DFT results

revTPSS predicts that BLiMgN2 in #119 has a calculated band-gap energy of 2.8 eV.